Compound  Symmetry  Method  Electronic permittivity in PBEsol
ZrV₂O₆Br₂  P-3m1, #164  PBEsol, on the structure from r2SCAN  4.58
NaLi2Cu3Te3  Imm2  PBEsol, on the structure from HSE06  11.33
CsPb2S2F  Cm  PBEsol, on the structure from r2SCAN  8.49